| Crystal | Symmetry | Theory | Remark | Energy of mixing from Hf6GaSb2 and Zr6GaSb2 in the P-62m structure [meV/atom] |
|---|---|---|---|---|
| Hf4Zr2GaSb2 | Amm2 | optB86b-vdW | doubtful: it includes the strain energy of another functional's geometry | -27.63 |
| orthorhombic Hf₂Zr₄GaSb₂ | Amm2, No. 38 | optB86b-vdW | doubtful: it includes the strain energy of another functional's geometry | -27.99 |